First-principles data

Calculations on LiNaO (No. 216) with r2SCAN meta-GGA (remark: doubtful: it includes the strain energy of another functional's geometry) yield a mixing energy relative to Li2O and Na2O in the Fm-3m structure of 142.4 meV atom⁻¹.